Calculations on the removal of one surface atom as H2O(g) on hydroxylated monoclinic ZrO2(001), with 7.5 bridging OH per nm², after adsorbing 0.9 HF per nm² (1.07 nm² cell) with rev-vdW-DF2//r²SCAN+rVV10 (remark: not checked against measurements; an upper bound) yield a removal energy at the easiest site found, with any ligands taken from the surface of 1.40 eV. With RPBE//r²SCAN+rVV10, we obtain for the removal of one surface atom as WI4(g) on I-adsorbed W(110) (θ = 10.6 I/nm², initially adsorbate-free surface) (surface area of 0.85 nm² per cell) (remark: not checked against measurements; a rebuilt layer, which a real surface needn't reach; an upper bound) a removal energy at the easiest site found, with any ligands taken from the surface of -1.76 eV. Calculations on the removal of one surface atom as TiF4(g) on reconstructed fluorinated rutile TiO2(110) surface bearing both bridging and terminal F, with 5.2 HF adsorbed per nm² (surface area of 1.15 nm² per cell) with RPBE//r²SCAN+rVV10 (remark: not checked against measurements; a rebuilt layer, which a real surface needn't reach; an upper bound; sensitive to the slab's thickness) yield a removal energy at the easiest site found, with any ligands taken from the surface of 0.03 eV. Calculations on the removal of one surface atom as NbO2(g) on O-adsorbed Nb(110) (θ = 6.5 O/nm², initially adsorbate-free surface) (surface area of 0.92 nm² per cell) with r²SCAN+rVV10 (remark: not checked against measurements; an upper bound) yield a removal energy at the easiest site found, with any ligands taken from the surface of 9.33 eV.